A-La2O3, carbon-on-lanthanum substitution, net spin 2 μB at charge +3 and 1 μB at charge +2 by hybrid DFT (HSE06) (remark: the same atoms are lower as another defect; from an extrapolated curve; such values missed their lab check) → Franck–Condon relaxation energy in charge state +3 after a vertical transition from charge state +2 1.00 eV, Huang–Rhys factor for lattice relaxation after the charge-state change +2 → +3, evaluated in charge state +3 36
Si, chromium in an interstitial position by r2SCAN with HSE06 band edges (remark: a lower state may be missing; unreliable, as a larger cell changes the relaxation energy greatly) → Franck–Condon relaxation energy on hole trapping by the 0 charge state 0.07 eV
m-HfO2, carbon-vacancy pair (C_O–V_O), on the O site with 4 Hf neighbours at a mean 2.20 Å and the O site with 3 Hf neighbours at a mean 2.08 Å, net spin 1 μB at charge -1 and 0 μB at charge -2, in a metastable form at charge -2 by HISS (remark: such values missed their lab check) → Franck–Condon relaxation energy in charge state -1 after a vertical transition from charge state -2 1.05 eV, Huang–Rhys factor for lattice relaxation after the charge-state change -2 → -1, evaluated in charge state -1 35, ħΩ (charge -1, -1/-2 configuration coordinate) 24 meV, Franck–Condon relaxation energy in charge state -2 after a vertical transition from charge state -1 0.97 eV, Huang–Rhys factor for lattice relaxation after the charge-state change -1 → -2, evaluated in charge state -2 33, ħΩ (charge -2, -1/-2 configuration coordinate) 23 meV
MgO, lead-on-magnesium substitution, net spin 1 μB at charge +1 and 0 μB at charge 0 by DD-r2SCAN (remark: such values missed their lab check) → Franck–Condon relaxation energy in charge state +1 after a vertical transition from charge state 0 1.24 eV, Huang–Rhys factor for lattice relaxation after the charge-state change 0 → +1, evaluated in charge state +1 15, ħΩ (charge +1, +1/0 configuration coordinate) 78 meV, Franck–Condon relaxation energy in charge state 0 after a vertical transition from charge state +1 1.33 eV, Huang–Rhys factor for lattice relaxation after the charge-state change +1 → 0, evaluated in charge state 0 16, ħΩ (charge 0, +1/0 configuration coordinate) 80 meV
rutile O2Ti, manganese-on-titanium substitution, net spin 4 μB at charge +1 and 3 μB at charge 0 by hybrid DFT (HSE06) (remark: the same atoms are lower as another defect; depends on the cell's size; from an extrapolated curve; such values missed their lab check) → Franck–Condon relaxation energy in charge state +1 after a vertical transition from charge state 0 1.03 eV, Huang–Rhys factor for lattice relaxation after the charge-state change 0 → +1, evaluated in charge state +1 34
GaInO4Zn (P2/m), tin-fluorine pair (Sn_Ga–F_i), with its cations ordered, net spin 1 μB at charge +1 and 0 μB at charge 0 by DD-r2SCAN (remark: such values missed their lab check) → Franck–Condon relaxation energy in charge state 0 after a vertical transition from charge state +1 1.95 eV
zinc-blende SiGe (F-43m), vacancy of Ge next to interstitial O, an ordered alloy, net spin 1 μB at charge -1 and 0 μB at charge -2 by HISS (remark: the same atoms are lower as another defect; such values missed their lab check) → Franck–Condon relaxation energy in charge state -1 after a vertical transition from charge state -2 0.17 eV, Huang–Rhys factor for lattice relaxation after the charge-state change -2 → -1, evaluated in charge state -1 11, ħΩ (charge -1, -1/-2 configuration coordinate) 16 meV, Franck–Condon relaxation energy in charge state -2 after a vertical transition from charge state -1 0.17 eV, Huang–Rhys factor for lattice relaxation after the charge-state change -1 → -2, evaluated in charge state -2 11, ħΩ (charge -2, -1/-2 configuration coordinate) 16 meV
4H-CSi, carbon-vacancy pair (C_Si–V_Si), on the hexagonal site of Si and the quasi-cubic site of Si, net spin 0 μB at charge 0 and 1 μB at charge -1, in a metastable form at charge -1 by DFT (r2SCAN) (remark: the spin is unsure; may be a broken-symmetry spin state; such values missed their lab check) → Franck–Condon relaxation energy in charge state 0 after a vertical transition from charge state -1 0.27 eV, Huang–Rhys factor for lattice relaxation after the charge-state change -1 → 0, evaluated in charge state 0 4.1, ħΩ (charge 0, 0/-1 configuration coordinate) 55 meV, Franck–Condon relaxation energy in charge state -1 after a vertical transition from charge state 0 0.26 eV, Huang–Rhys factor for lattice relaxation after the charge-state change 0 → -1, evaluated in charge state -1 4.0, ħΩ (charge -1, 0/-1 configuration coordinate) 54 meV
zinc-blende SZn (F-43m), sulfur on the zinc site, net spin 1 μB at charge +1 and 0 μB at charge 0 by DFT (r2SCAN) (remark: from an extrapolated curve; such values missed their lab check) → Franck–Condon relaxation energy in charge state +1 after a vertical transition from charge state 0 0.48 eV
c-In2O3, hafnium-vacancy pair (Hf_In–V_O), on the In site with 6 O neighbours at a mean 2.19 Å, net spin 1 μB at charge +2 and 0 μB at charge +1 by DFT (r2SCAN) (remark: the pair isn't bound at some charges; from an extrapolated curve; such values missed their lab check) → Franck–Condon relaxation energy in charge state +1 after a vertical transition from charge state +2 0.43 eV, Huang–Rhys factor for lattice relaxation after the charge-state change +2 → +1, evaluated in charge state +1 19
α-Al2O3 (R-3c), Mg on Al's site next to interstitial H, net spin 0 μB at charge 0 and 1 μB at charge -1, in a metastable form at charge 0 by DFT (r2SCAN) (remark: one charge is never the lowest (negative U); from an extrapolated curve; such values missed their lab check) → Franck–Condon relaxation energy in charge state -1 after a vertical transition from charge state 0 4.30 eV
AsGa, silicon-vacancy pair (Si_As–V_As), net spin 1 μB at charge +1 and 0 μB at charge 0 by DFT (r2SCAN) (remark: one charge is never the lowest (negative U); one charge would lose its carrier to a band; from an extrapolated curve; such values missed their lab check) → Franck–Condon relaxation energy in charge state +1 after a vertical transition from charge state 0 0.60 eV
beta-Ga2O3 (C2/m), interstitial H next to interstitial O, net spin 0 μB at charge +1 and 1 μB at charge 0 by DFT (r2SCAN) (remark: a lower electronic state was found; one charge is never the lowest (negative U); from an extrapolated curve; such values missed their lab check) → Franck–Condon relaxation energy in charge state 0 after a vertical transition from charge state +1 4.84 eV
wurtzite BeO (P63mc), boron-on-beryllium substitution, net spin 0 μB at charge -3 and 1 μB at charge -4, in a metastable form at charge -3 by DFT (r2SCAN) (remark: the same atoms are lower as another defect; an unsure charge correction; such values missed their lab check) → Franck–Condon relaxation energy in charge state -3 after a vertical transition from charge state -4 1.54 eV, Huang–Rhys factor for lattice relaxation after the charge-state change -4 → -3, evaluated in charge state -3 22, ħΩ (charge -3, -3/-4 configuration coordinate) 60 meV, Franck–Condon relaxation energy in charge state -4 after a vertical transition from charge state -3 1.79 eV, Huang–Rhys factor for lattice relaxation after the charge-state change -3 → -4, evaluated in charge state -4 25, ħΩ (charge -4, -3/-4 configuration coordinate) 65 meV
ordered Hf0.5Zr0.5O2 (Pc), chromium-on-hafnium substitution, net spin 3 μB at charge -1 and 4 μB at charge -2 by DFT (r2SCAN) (remark: such values missed their lab check) → Franck–Condon relaxation energy in charge state -1 after a vertical transition from charge state -2 1.28 eV, Huang–Rhys factor for lattice relaxation after the charge-state change -2 → -1, evaluated in charge state -1 27, ħΩ (charge -1, -1/-2 configuration coordinate) 42 meV, ħΩ (charge -2, -1/-2 configuration coordinate) 31 meV
antiferrodistortive O3SrTi, silver-on-titanium substitution, net spin 2 μB at charge -1 and 1 μB at charge -2 by hybrid DFT (HSE06) (remark: depends on the cell's size; may include a distortion of the host itself; such values missed their lab check) → Franck–Condon relaxation energy in charge state -1 after a vertical transition from charge state -2 1.00 eV, Huang–Rhys factor for lattice relaxation after the charge-state change -2 → -1, evaluated in charge state -1 34, ħΩ (charge -1, -1/-2 configuration coordinate) 22 meV, Franck–Condon relaxation energy in charge state -2 after a vertical transition from charge state -1 1.05 eV, Huang–Rhys factor for lattice relaxation after the charge-state change -1 → -2, evaluated in charge state -2 36, ħΩ (charge -2, -1/-2 configuration coordinate) 22 meV
zircon-type HfO4Si, nitrogen-on-oxygen substitution, net spin 2 μB at charge +3 and 1 μB at charge +2, in a metastable form at charge +2 by HISS (remark: one charge is never the lowest (negative U); the same atoms are lower as another defect; the spin is unsure; such values missed their lab check) → Franck–Condon relaxation energy in charge state +3 after a vertical transition from charge state +2 1.81 eV, Huang–Rhys factor for lattice relaxation after the charge-state change +2 → +3, evaluated in charge state +3 63, ħΩ (charge +3, +3/+2 configuration coordinate) 25 meV, Franck–Condon relaxation energy in charge state +2 after a vertical transition from charge state +3 2.14 eV, Huang–Rhys factor for lattice relaxation after the charge-state change +3 → +2, evaluated in charge state +2 51, ħΩ (charge +2, +3/+2 configuration coordinate) 39 meV
zircon (O4SiZr), nitrogen-on-oxygen substitution, net spin 1 μB at charge +2 and 0 μB at charge +1, in a metastable form at charge +1 by DD-r2SCAN (remark: one charge is never the lowest (negative U); the same atoms are lower as another defect; such values missed their lab check) → Franck–Condon relaxation energy in charge state +2 after a vertical transition from charge state +1 1.32 eV, Huang–Rhys factor for lattice relaxation after the charge-state change +1 → +2, evaluated in charge state +2 23, ħΩ (charge +2, +2/+1 configuration coordinate) 51 meV, Franck–Condon relaxation energy in charge state +1 after a vertical transition from charge state +2 1.36 eV, Huang–Rhys factor for lattice relaxation after the charge-state change +2 → +1, evaluated in charge state +1 23, ħΩ (charge +1, +2/+1 configuration coordinate) 52 meV
rutile O2Sn, rhodium-on-tin substitution, net spin 2 μB at charge +1 and 1 μB at charge 0 by DD-r2SCAN (remark: such values missed their lab check) → Franck–Condon relaxation energy in charge state +1 after a vertical transition from charge state 0 0.66 eV, Huang–Rhys factor for lattice relaxation after the charge-state change 0 → +1, evaluated in charge state +1 12, ħΩ (charge +1, +1/0 configuration coordinate) 48 meV, Franck–Condon relaxation energy in charge state 0 after a vertical transition from charge state +1 0.68 eV, Huang–Rhys factor for lattice relaxation after the charge-state change +1 → 0, evaluated in charge state 0 12, ħΩ (charge 0, +1/0 configuration coordinate) 49 meV
diamond (C), native carbon interstitial, net spin 1 μB at charge -1 and 0 μB at charge -2, in a metastable form at charge -1 by DFT (r2SCAN) (remark: one charge would lose its carrier to a band; such values missed their lab check) → Franck–Condon relaxation energy in charge state -1 after a vertical transition from charge state -2 0.07 eV, Huang–Rhys factor for lattice relaxation after the charge-state change -2 → -1, evaluated in charge state -1 0.85, ħΩ (charge -1, -1/-2 configuration coordinate) 86 meV, Franck–Condon relaxation energy in charge state -2 after a vertical transition from charge state -1 0.07 eV, Huang–Rhys factor for lattice relaxation after the charge-state change -1 → -2, evaluated in charge state -2 0.84, ħΩ (charge -2, -1/-2 configuration coordinate) 86 meV
zinc-blende AlAs (F-43m), O on As's site, net spin 0 μB at charge +1 and 1 μB at charge 0 by DFT (r2SCAN) (remark: such values missed their lab check) → Franck–Condon relaxation energy in charge state +1 after a vertical transition from charge state 0 0.51 eV, Huang–Rhys factor for lattice relaxation after the charge-state change 0 → +1, evaluated in charge state +1 22, ħΩ (charge +1, +1/0 configuration coordinate) 22 meV, Franck–Condon relaxation energy in charge state 0 after a vertical transition from charge state +1 0.37 eV, Huang–Rhys factor for lattice relaxation after the charge-state change +1 → 0, evaluated in charge state 0 15, ħΩ (charge 0, +1/0 configuration coordinate) 24 meV
zinc-blende GaP (F-43m), As on Ga's site, net spin 0 μB at charge 0 and 1 μB at charge -1 by DD-r2SCAN (remark: such values missed their lab check) → Franck–Condon relaxation energy in charge state 0 after a vertical transition from charge state -1 0.67 eV, Huang–Rhys factor for lattice relaxation after the charge-state change -1 → 0, evaluated in charge state 0 38, ħΩ (charge 0, 0/-1 configuration coordinate) 17 meV, ħΩ (charge -1, 0/-1 configuration coordinate) 9 meV
beta-N4Si3 (P63/m), carbon-hafnium pair (C_Si–Hf_Si), net spin 1 μB at charge -1 and 0 μB at charge -2 by DFT (r2SCAN) (remark: it has rearranged away from the named sites; such values missed their lab check) → Franck–Condon relaxation energy in charge state -2 after a vertical transition from charge state -1 1.65 eV
GaN, silicon-hydrogen pair (Si_Ga–H_i), net spin 1 μB at charge +1 and 0 μB at charge 0 by DD-r2SCAN (remark: one charge is never the lowest (negative U); the pair isn't bound at some charges; such values missed their lab check) → Franck–Condon relaxation energy in charge state +1 after a vertical transition from charge state 0 1.13 eV, Huang–Rhys factor for lattice relaxation after the charge-state change 0 → +1, evaluated in charge state +1 22, ħΩ (charge +1, +1/0 configuration coordinate) 48 meV, Franck–Condon relaxation energy in charge state 0 after a vertical transition from charge state +1 1.35 eV, Huang–Rhys factor for lattice relaxation after the charge-state change +1 → 0, evaluated in charge state 0 21, ħΩ (charge 0, +1/0 configuration coordinate) 64 meV
alpha-quartz SiO2 (P3221), Ge on Si's site next to a vacancy of O, net spin 0 μB at charge 0 and 1 μB at charge -1 by DFT (r2SCAN) (remark: the same atoms are lower as another defect; from an extrapolated curve; such values missed their lab check) → Franck–Condon relaxation energy in charge state -1 after a vertical transition from charge state 0 1.99 eV, Huang–Rhys factor for lattice relaxation after the charge-state change 0 → -1, evaluated in charge state -1 78
AlN, vanadium-on-aluminum substitution, net spin 1 μB at charge +1 and 2 μB at charge 0 by DFT (r2SCAN) (remark: such values missed their lab check) → Franck–Condon relaxation energy in charge state +1 after a vertical transition from charge state 0 0.75 eV, Huang–Rhys factor for lattice relaxation after the charge-state change 0 → +1, evaluated in charge state +1 8.3, ħΩ (charge +1, +1/0 configuration coordinate) 84 meV, Franck–Condon relaxation energy in charge state 0 after a vertical transition from charge state +1 0.76 eV, Huang–Rhys factor for lattice relaxation after the charge-state change +1 → 0, evaluated in charge state 0 8.7, ħΩ (charge 0, +1/0 configuration coordinate) 80 meV
monoclinic ZrO2 (P21/c), Pt on Zr's site, net spin 1 μB at charge -1 and 0 μB at charge -2, in a metastable form at charge -2 by HISS (remark: one charge is never the lowest (negative U); such values missed their lab check) → Franck–Condon relaxation energy in charge state -1 after a vertical transition from charge state -2 1.31 eV, Huang–Rhys factor for lattice relaxation after the charge-state change -2 → -1, evaluated in charge state -1 31, ħΩ (charge -1, -1/-2 configuration coordinate) 38 meV, Franck–Condon relaxation energy in charge state -2 after a vertical transition from charge state -1 1.29 eV, Huang–Rhys factor for lattice relaxation after the charge-state change -1 → -2, evaluated in charge state -2 35, ħΩ (charge -2, -1/-2 configuration coordinate) 32 meV
fluorite CaF2, oxygen-on-fluorine substitution, net spin 1 μB at charge 0 and 0 μB at charge -1 by DFT (r2SCAN) (remark: such values missed their lab check) → Franck–Condon relaxation energy in charge state 0 after a vertical transition from charge state -1 1.84 eV, Huang–Rhys factor for lattice relaxation after the charge-state change -1 → 0, evaluated in charge state 0 47, ħΩ (charge 0, 0/-1 configuration coordinate) 34 meV, Franck–Condon relaxation energy in charge state -1 after a vertical transition from charge state 0 1.96 eV, Huang–Rhys factor for lattice relaxation after the charge-state change 0 → -1, evaluated in charge state -1 47, ħΩ (charge -1, 0/-1 configuration coordinate) 38 meV
bixbyite O3Y2, germanium-on-yttrium substitution, on the Y site with 6 O neighbours at a mean 2.28 Å, net spin 0 μB at charge -1 and 1 μB at charge -2, in a metastable form at charge -1 by DD-r2SCAN (remark: such values missed their lab check) → Franck–Condon relaxation energy in charge state -1 after a vertical transition from charge state -2 1.52 eV, Franck–Condon relaxation energy in charge state -2 after a vertical transition from charge state -1 1.68 eV
OZn, phosphorus-on-oxygen substitution, net spin 0 μB at charge +3 and 1 μB at charge +2, in a metastable form at charge +3 by HISS (remark: the same atoms are lower as another defect; a lower electronic state was found; it has rearranged away from the named sites; one charge is never the lowest (negative U); such values missed their lab check) → Franck–Condon relaxation energy in charge state +3 after a vertical transition from charge state +2 2.75 eV
TeZn, tellurium vacancy, net spin 0 μB at charge +2 and 1 μB at charge +1 by HISS (remark: one charge is never the lowest (negative U); such values missed their lab check) → Franck–Condon relaxation energy in charge state +2 after a vertical transition from charge state +1 0.99 eV, Franck–Condon relaxation energy in charge state +1 after a vertical transition from charge state +2 0.56 eV
c-BN, carbon-on-boron substitution, net spin 1 μB at charge 0 and 0 μB at charge -1 by DD-r2SCAN (remark: one charge is never the lowest (negative U); such values missed their lab check) → Franck–Condon relaxation energy in charge state 0 after a vertical transition from charge state -1 3.38 eV, Huang–Rhys factor for lattice relaxation after the charge-state change -1 → 0, evaluated in charge state 0 32, ħΩ (charge 0, 0/-1 configuration coordinate) 105 meV, Franck–Condon relaxation energy in charge state -1 after a vertical transition from charge state 0 1.26 eV, Huang–Rhys factor for lattice relaxation after the charge-state change 0 → -1, evaluated in charge state -1 12, ħΩ (charge -1, 0/-1 configuration coordinate) 104 meV